| crystal | space group | system | method | remark | result |
|---|---|---|---|---|---|
| Si(100)-(2×1):H, one H per surface dimer atom | - | reaction Si-H* + VCl4 → Si-VCl3* + HCl (ligand exchange on a hydrogen-ended surface), surface cell area 1.18 nm² | HSE06-D3(BJ)//r2SCAN+rVV10 | not checked against measurements | adsorption energy before reaction (negative if bound) -0.49 eV; energy change on going from the separated reactants to the separated products 0.28 eV; E(adsorbed products) − E(separated reactants), before desorption 0.11 eV; energy needed to release the adsorbed product into the gas phase 0.17 eV |
| amorphous In-Ga-Zn oxide (In:Ga:Zn = 3:1:1) | - | In atom (with a share of the trapped electrons; neighbours O at 2.09, 2.15 and 2.17 Å; nearest metal Zn at 2.60 Å; 4.52 Å from the defect) at interstitial H (charge -1; as a hydroxyl; nearest metals Zn at 2.4 Å, In at 2.6 Å, Ga at 2.6 Å, In at 2.7 Å and In at 2.9 Å) | HSE06 on r2SCAN geometries | such values missed their lab check, which had only other elements; a learned potential made the glass; metals trap two of the electrons, and in HSE06 such forms are almost never as stable as charge +1; includes a lasting rearrangement of the glass | indium-115 quadrupolar coupling C_Q -296 MHz; η_Q 0.72 |
| charge-compensated Gd-doped tetragonal Hf0.25Zr0.75O2 (P42/nmc) with Gd on 12.5% of cation sites and vacancies on 3.12% of O sites | - | zero pressure, one Zr21Hf7Gd4O62 SQS | HSE06 on r2SCAN+rVV10 geometries | not checked against measurements; 4f levels left out | theoretical band gap (counting any defect levels) 5.59 eV |
| HfZrO4 | Pc | Al on Hf's site next to N on O's site, polar orthorhombic phase, Hf and Zr in alternate (001) planes, charge -1, spin 1/2, on the O site with 2 Hf and 1 Zr at a mean 2.11 Å, about C1 symmetry, nucleus: N with 1 Al at 1.97 Å, 1 Hf at 2.23 Å and 1 Zr at 2.25 Å, part of the defect and with the most spin | HSE06 | this charge is never the stable one | atomic p spin population ρ_p (PAW sphere) 0.535 electrons |
| rutile SnO2 | - | tin-site titanium, spin-polarized, total moment 1 μB at charge state +1 and 0 μB at charge state 0 | DD-r2SCAN + one-dimensional multiphonon theory with HSE06 coupling | other routes probably dominate; such values missed their lab check badly, and real capture can be far faster | direct multiphonon-emission cross section for conduction-band electron capture at 300 K, q = +1 1.6e-24 cm² |
| perovskite BaZrO3 with 1 Mg for Ba in 8 formula units | - | stress-free, space group Amm2, pseudocubic axes a ≤ b ≤ c | PBEsol on r2SCAN+rVV10 geometries | not checked against measurements | average BEC of Ba along a 2.63 e; average Born effective charge of Ba along the b axis 2.75 e; average dynamical effective charge of barium in the c direction 2.75 e; average BEC of Mg along a 2.39 e; average Born effective charge of Mg along the b axis 2.07 e; average dynamical effective charge of magnesium in the c direction 2.07 e |
| V_O near the a-Al2O3/a-SiO2 interface | - | 0.5 Å into the a-SiO2 from interface 1 | TASK | one site in one model; one charge is only metastable; the defect moves or rebonds away from this site; the same calculation in HSE06 missed its lab check | defect level (0/-1) above E_V of a-Al2O3 6.16 eV |
| the aqueous cleavage of the Si-O bond of Si(OSiH3)(CH3)2-OSiH3 (a cluster model of a low-k organosilicate) by two HF | - | 3 further explicit waters, etchant at 1 mol/L, its parts already together, direct path with no adduct | r2SCAN-D4/SMD//B3LYP-D4 | this method missed its lab check | G_rel of the reactant complex (RC) at 25 °C, with the infinitely separated reactants set to zero 28.1 kJ/mol; Gibbs free energy of the transition state (Si–F formation, Si–O cleavage, 5 H transfers) relative to the separated reactants at 25 °C 70.9 kJ/mol; free energy of the product complex with respect to the isolated reactants at 25 °C 21.5 kJ/mol |
| bulk SnF4 | I4/mmm | etch reaction SnF4(s) + 2 NMe3(g) → SnF4(NMe3)2(g) | HSE06-D3(BJ)//r2SCAN+rVV10 | only r2SCAN+rVV10 has a lab check's verdict | ΔE_rxn per atom removed (overall reaction) -0.93 eV |
| pristine Mo(110) | - | band of the C-H stretch of CH2 bonded to two Mo and N (the lower in wavenumber of 2 such; one mode per cell) at the reacting site after the step NMe2* → MeN=CH2* + H* (earlier: NMe2 is adsorbed alone), 1.1 nm² supercell | PBEsol | not checked against measurements; the product may have lower forms | infrared intensity I_⊥ (per cell, field perpendicular to the surface plane) 0.2 km/mol |
| pristine GaN(10-10) | - | band of the rock of CH3 bonded to N (mixed with the antisymmetric N-C stretch of CH3 bonded to N; the 2nd highest in wavenumber of 3 such; 10 modes per cell) at the reacting site after the step Hf(NMe2)4 → Hf(NMe2)3* + NMe2*, 1.0 nm² supercell | PBEsol | not checked against measurements; the product may have lower forms | infrared intensity I_⊥ (per cell, field perpendicular to the surface plane) 4.9 km/mol |
| Si dangling bond (backed by three Si) with added OH near the Si2N2O/Si(001) interface | - | 1.0 Å deep in Si, measured from interface 2 | HSE06 | one site in one model; the site was built around H, so may be tight; a lower structure may be missing; its depth differs with its charge; not checked against measurements | binding energy (positive if bound) relative to a free OH radical, charge 0 before and after 4.22 eV; E_b(OH) relative to the isolated OH radical, E_b > 0 if bound, E_F = E_V of Si 4.22 eV; E_bind (gas-phase OH radical reference, >0 = bound), E_F at midgap of Si 4.22 eV; E_b relative to an isolated OH radical (positive if bound), E_F at the conduction-band minimum of Si 4.03 eV |